Computed values

optB88-vdW//rev-vdW-DF2 predicts that a layer of adsorbed C6H6 on β-Mo2N(001) with mixed Mo/N termination (1.08 nm² surface supercell) (remark: not checked against measurements; at best metastable in rev-vdW-DF2) has an average adsorption energy per adsorbate at a coverage of 2.8 nm⁻² (negative if bound) of -1.65 eV. LDA predicts that Hf0.5Zr0.5O2 (polar orthorhombic Pca2₁) doped with Ga on 12.5% of the cation sublattice and charge-balanced by vacancies on 3.12% of O sites (zero stress, one Hf14Zr14Ga4O62 special quasirandom structure (SQS)) has an average low-frequency dielectric constant at constant strain of 25.2, a clamped static relative permittivity along a (long axis) of 20.2, a static dielectric tensor component ε22 at constant strain of 25.1 and a κ along the polar axis c (static, fixed strain) of 30.3. HSE06 ΔSCF on HSE06+D3(BJ) geometries predicts that the mean line of the regular Al atoms inside the amorphous Al2O3 in a stack of a-Al2O3/SnO(001) (remark: one small model of the interface) has a binding energy Eb of aluminum 2p electrons from the top of the SnO valence band, anchored to one experimental line of 75.21 eV. r2SCAN+rVV10 gives the reaction Si3H8(g) + H* → SiH3* + Si2H6(g) (exchange with a surface group; the two bonds swap partners) at a surface Ge atom on H-terminated Ge(110) (surface cell area 1.36 nm²) (remark: not checked against measurements) a binding energy before reaction (negative if bound) of -0.34 eV, an overall reaction energy, from separated reactants to separated products of -0.28 eV, a reaction energy from separated reactants to adsorbed products, before desorption of -0.55 eV and an E_des of the gaseous product of 0.27 eV. ωB97M(2)//PBE0-D3(BJ) gives the gas-phase reaction SnF4 + H2O → SnF3(OH) + HF (remark: not checked against measurements; the saddle lies below the separated products; the reactants first form a complex; the barrier from the reactants' complex may be much higher) a single-step enthalpy barrier at 298 K from separated reactants of -1.4 kJ mol⁻¹. LAK on r2SCAN geometries predicts that an O atom (neighbours Ga at 1.94 Å (which has 4 O), Zn at 1.94 Å (4 O), Zn at 2.03 Å (4 O); 2.32 Å from the defect) at interstitial H (charge 0; as H on metal; nearest metals Zn at 1.8 Å, Zn at 1.8 Å, Ga at 2.5 Å, Zn at 2.9 Å and Zn at 3.0 Å) in amorphous multicomponent oxide with In, Ga and Zn cations in a mole ratio of 1:1:2 (remark: a learned potential made the glass; the structure isn't a minimum in HSE06; this form is never the stable one in HSE06) has a l = 0 component of the spin population in the atom's PAW augmentation sphere of 0.005 electrons and an on-site p spin magnetisation within the PAW radius of 0.142 electrons. HSE06 predicts that V_O with 2 N substituting for 2 adjacent O, near the amorphous HfO2/amorphous In3GaZn2O8 interface (0.1 Å deep in a-HfO2, measured from interface 1) (remark: one site in one model; the defect moves or rebonds away from this site) has a net spin polarization N↑ − N↓ in charge state +4 of 0.00 Bohr magnetons. rev-vdW-DF2 predicts that the loss of one H atom from adsorbed CH3CH2CH2CH3 to the Ir(111) surface, leaving CH3CH2CH2CH2* and H* (remark: not checked against measurements) has a reaction energy relative to isolated adsorbed species, without coadsorbate interactions of -0.13 eV. a mean-field microkinetic model on optB88-vdW//rev-vdW-DF2 (worse than guessing on published processes) gives thermal AB-cycle ALD of WSi2 (A = WOCl4, B = SiH3CH3) on Si-terminated tetragonal WSi2(112) (doses: 10 Pa for 2 s then 100 Pa for 10 s, with 5 s purges) (remark: this model missed its lab check; some by-products' volatility is assumed; saturation is unsure, as dense layers rebuild the surface; no growth of WSi2, with solid WC favoured; that may be false, as this functional puts deposition too far uphill) a net Si loading per cycle at T = 200 °C of 0.00 atoms/nm² and a net W loading per cycle at T = 200 °C of 0.00 atoms/nm². r2SCAN predicts that an O atom (bonded to 2 In and 1 Ga at 1.82 to 2.13 Å) in amorphous multicomponent oxide with In, Ga and Zn cations in a mole ratio of 3:1:1 (defect-free quenched configuration #3) (remark: such values missed their lab check; a learned potential made the glass) has a ¹⁷O quadrupole coupling constant (C_Q) of 4.20 MHz and a quadrupolar asymmetry of 0.51. PBEsol ΔSCF on r2SCAN+rVV10 geometries predicts that a surface O atom (bonded to 2 Hf, and to Hf of the adsorbate; 0.9 Å below the adsorbate-free surface's top heavy atom) beside reacted HfCp(NMe2)3 (split into C9H17HfN2 (on O) and C2H7N (with H from the slab, with no bond to the surface)) on amorphous HfO2 with 6.7 OH groups/nm² (areal coverage of 0.84 per square nanometer) (remark: its lab check passed, but had no case like this; one small patch, and a learned potential made the glass; other products may be lower) has an O 1s core ionization energy (relative to the vacuum level of the surface with no adsorbate, calibrated using one experimental peak) of 534.40 eV and an O 1s binding energy shift relative to the substrate peak of -0.11 eV. HSE06 predicts that the H–C complex (H_{i}–C_{As}) in CuAu-I ordered In0.5Ga0.5As (#115) (ordered alloy, ground-state structure in each charge state) (remark: not checked against measurements) has a change in defect formation energy at -1.5% volumetric strain under hydrostatic deformation, charge state 0 of -65 meV, a change in defect formation energy at +1.5% volumetric strain under hydrostatic deformation, charge state 0 of 59 meV, a strain-induced shift in formation energy under -2% in-plane biaxial strain on (001), charge state q = 0 of -58 meV, a strain-induced shift in formation energy under +2% in-plane biaxial strain on (001), charge state q = 0 of 32 meV, a change in defect formation energy at -1% strain under uniaxial stress along [100] of the tetragonal cell for charge state 0, most favorable orientation of -40 meV and a change in defect formation energy at +1% strain under uniaxial stress along [100] of the tetragonal cell for charge state 0, most favorable orientation of -22 meV. PBEsol predicts that the Ti_5 cluster on a 1T-HfS2 monolayer (lowest-energy structure found, unreacted with the surface) (remark: the same calculation in r2SCAN+rVV10 missed its lab check) has an Eb/n relative to isolated adatoms (positive = attractive) of -0.15 eV, an energy to remove one atom from the cluster as an isolated adatom of 0.45 eV, a formation energy per metal atom (reference: bulk metal) of 0.64 eV, an E_bind per atom, free-atom reference (positive = stable) of 5.18 eV and an energy required to break up into separate 3- and 2-atom clusters on the surface of -0.44 eV. LDA gives perovskite-type SrTiO3 in which cadmium replaces 1 of the strontium atoms in 4 formula units (stress-free, space group Amm2, pseudocubic axes a ≤ b ≤ c) (remark: the same calculation in r2SCAN+rVV10 missed its lab check; functionals disagree on how polar it is; the cell is polar, so this may be a frozen ferroelectric's response; omits the quantum motion that keeps real SrTiO3 non-polar) an ω_soft (E ∥ a) of 63 cm⁻¹, a frequency of the b-polarised soft phonon of 103 cm⁻¹, a soft phonon frequency for polarization along c of 56 cm⁻¹, a relative weight of the soft mode in the phonon part of the permittivity (E ∥ a) of 0.53, a proportion of the ionic dielectric response along b arising from the soft phonon of 0.20 and a soft-mode dielectric strength normalised to the sum over all polar phonons (E ∥ c) of 0.88. rev-vdW-DF2 gives SiF2/RhSi(011) (MnP-type, Si-terminated, axes b < a < c) (remark: this method missed its lab check) a ΔE_ads (negative for stable adsorption) of -2.48 eV and a formation energy (gas-phase references: HF, SiH4, H2) of -3.58 eV. rev-vdW-DF2 predicts that solid Al(C7H9N)Cl3 (C7H9N has SMILES Cc1cncc(C)c1) (molecular crystal, space group P-1, 2 formula units per primitive cell, hypothetical packing copied from the Ga analogue) (remark: this method missed its lab check on differences between like compounds; melting and decomposition are ignored; this method overstates metal-organics' vapor pressures, on average over tenfold; a very soft mode may overstate the entropy and pressure; this functional's sublimation energies depend on the pseudopotentials) has a log₁₀[p_vap(25 °C)/Pa] of -3.8, a log₁₀[p_vap(100 °C)/Pa] of 0.3, a log₁₀[p_vap(150 °C)/Pa] of 2.2, a log₁₀[p_vap(200 °C)/Pa] of 3.7 and a T_sub(P_vap = 1 Torr) of 421 K. HISS gives a near-interface Ga dangling bond with three N back-bonds at Si3N4 on both polar faces of Al0.25Ga0.75N (0.6 Å into the Al0.25Ga0.75N from interface 1, the metal face, (0001), of Al0.25Ga0.75N against Si3N4, total charge 0, reaction: Ga-H + H′2 → Ga-H′ + HH′) (remark: one path at one site in one model; the bonds that change differ from those named; not checked against measurements) an activation energy of the forward reaction of 0.82 eV, an Ea,rev of 0.82 eV and a reaction energy (negative = exothermic) of 0.00 eV. r2SCAN+rVV10 gives a top In atom (originally bonded to 3 O and 3 F) carrying 2 NH3 on fluorinated bixbyite In2O3(111) with 3.4 F/nm² (surface unit cell of 1.78 nm²) (remark: a state may be metastable) an In Bader charge of 2.03 e, a total ligand charge from Bader analysis of 0.25 e, an outward movement of the In atom of 2.80 Å, a shortest bond length between the In atom and the surface of 2.15 Å and a number of surface bonds retained by the In atom of 3. transition-state theory on r2SCAN+rVV10 predicts that the reaction Ru(tmm)(CO)3 → Ru(tmm)(CO)2* + CO (Ru(tmm)(CO)3 = tricarbonyl(trimethylenemethane)ruthenium) at a full inhibitor layer of CF3COOH (bound by CF3COOH + NH2* → C2O2F3* + NH3; 3.4 per nm²) on NH2/NH-terminated amorphous Si3N4 (4.3 NH2/nm², 4.3 NH/nm²) (at a gas pressure of 10 Pa, in a 1.16 nm² simulation cell) (remark: not checked against measurements; its edge-sharing tetrahedra may be unusually reactive; one patch of a glass that a learned potential made; the slab has a lower form; with estimated vibrations) has a lg(A/s⁻¹) for the forward reaction of the adsorbed reactant, T = 250 °C of 13.5 and a base-10 logarithm of the unimolecular rate constant from the adsorbed state in s⁻¹ at 250 °C of -7.7. B3LYP-D4/C-PCM predicts that the second transition state in the aqueous cleavage of the Si-O bond of Si(OSiH3)(OH)2-OSiH3 (a cluster model of SiO2) by HF2⁻ (3 further explicit waters, etchant at 1 mol/L, associative path; at this point: H transfer) (remark: the vibrations don't confirm a saddle) has a Si–O_LG distance (LG: leaving group) of 1.849 Å and a magnitude of the imaginary vibrational frequency of 23 cm⁻¹. transition-state theory on r2SCAN+rVV10 predicts that tetrakis(dimethylamido)hafnium adsorbed on a full inhibitor layer of butyltrihydroxysilane (bound by Si(nBu)(OH)3 + H* → SiC4H11O2* + H2O; 2.8 per nm²) on amorphous SiO2 with 4.1 OH/nm² (at a gas pressure of 10 Pa, in a 1.45 nm² simulation cell) (remark: not checked against measurements; one patch of a glass that a learned potential made; the slab has a lower form; with estimated vibrations) has a log10 of the equilibrium site occupancy (fraction of sites) by the intact molecule at 250 °C, neglecting reactions of -5.9. r2SCAN+rVV10 gives an isolated ZnO(10-10) slab of 6 cation planes built from the P6_3mc wurtzite phase (2×1 supercell, 2 H2O adsorbed on each surface per 34 Å² cell) (remark: not checked against measurements; sensitive to the arrangement of H; the k-mesh can miss a band edge) an ionization energy averaged over both surfaces of 5.82 eV, a mean of the top- and bottom-surface EAs of 4.28 eV and a calculated electronic band gap (counting any surface states) of 1.54 eV. transition-state theory on r2SCAN+rVV10 predicts that the reaction B-O + H2 → B-H + H-O of one molecule with one B-O bond in BPSG oxide with atomic ratios B/Si = 3/14 and P/Si = 2/14 (simulation cell Si28B6P4O75) (one typical scissile bond of 1.35 Å, first coordination shell of the attacked B: 3 O, of the leaving O: 1 B and 1 Si subtending 149°) (remark: not checked against measurements; the glass is a bond-switching model; may be several orders of magnitude too high; the attacked bond doesn't fully break; no tunnelling or back reaction) has an intrinsic rate constant at 25 °C with the molecule in place at the bond (log10 of the value in s⁻¹) of -26.9 and a lg r at 25 °C (reaction frequency r per bond in s⁻¹, gas uptake equilibrated at 1 bar) of -30.8. HSE06 predicts that F_O in amorphous In-Ga-Zn-O (In:Ga:Zn = 1:3:6) (O site with nearest neighbors before doping at 1.87 and 1.92 Å (Ga), 2.02 Å (Zn) and 2.42 Å (In), EC − EF = 0, energies referred to ½F2 and ½O2) (remark: a learned potential made the glass; not checked against measurements; one site in one model; may include the glass's own relaxation; the ion has left its site, so it's more like an interstitial near a neutral vacancy) has a formation energy at charge -1 of 0.63 eV.